First-principles data

## Rb₂LaScS₄ (P2/m, monoclinic)
r²SCAN results
⟨dNN⟩ (La site, 6-fold coordination): 2.873 Å

## BaLaAuTe₃ (P2₁/m, monoclinic)
PBEsol results
⟨dNN⟩ (La site, 6-fold coordination): 3.183 Å

## LiAg₂La₃O₆ (C2/m, monoclinic)
r²SCAN results
⟨dNN⟩ (La site, 6-fold coordination): 2.443 Å